Q: What does DFT-r2SCAN give for Na3Mn2Ag2O6 (sodium manganese silver oxide) (P-31m, #162)?
A: The net magnetic moment μ is 0.00 μB/atom.

Task: estimate the DFT-PBEsol result for MnRh (Pm-3m) (+1% biaxial strain in the (001) plane).
Answer: net magnetic moment μ 2.02 μB/atom

Q: What does DFT-PBEsol give for Li3V3NbO8 (lithium vanadium niobium oxide) (C2/m, #12)?
A: The net magnetic moment μ is 0.12 μB/atom.

Q: What does DFT-r2SCAN give for HfMo2ReS8 (hafnium molybdenum rhenium sulfide) (P3m1, #156)?
A: The net magnetic moment μ is 0.06 μB/atom.

Q: What does rSCAN give for WReS4 (P-6m2) (at 1 GPa)?
A: The net magnetic moment μ is 0.14 μB/atom.

As measured, unstrained Fe (Im-3m) has a saturation moment per atom of 2.2 μB (bulk).
Task: estimate the LAK result for bcc Fe (Im-3m, #229) (+2.4% strain applied along the [001] axis).
Answer: net magnetic moment μ 2.60 μB/atom

Q: What does BLYP give for NiO (nickel oxide) (R-3m, #166) (biaxially strained by +3% in the (0001) plane, cell otherwise fixed)?
A: The net magnetic moment μ is 0.00 μB/atom.

Task: estimate the DFT-PBE result for MnFePd6 (P4/mmm) (+1.5% biaxial strain in the (001) plane).
Answer: net magnetic moment μ 1.08 μB/atom

Q: What does DFT-r2SCAN give for NaCuMnO2 (sodium copper manganese oxide) (Pnma, #62)?
A: The net magnetic moment μ is 0.05 μB/atom.

Task: estimate the DFT-r2SCAN result for Ag2Co3TaO8 (silver cobalt tantalum oxide) (C2/m, #12).
Answer: net magnetic moment μ 0.22 μB/atom

Q: What does DFT-r2SCAN give for intermetallic Mn2PtPd (P4/mmm, #123) (remark: not the ground state)?
A: The net magnetic moment μ is 2.29 μB/atom.

Experimentally, Ni3Al (Pm-3m) has a saturation moment per atom of 0.0575 μB (L12).
Q: What does DFT-PBE give for gamma′-Ni3Al (Pm-3m)?
A: The net magnetic moment μ is 0.17 μB/atom.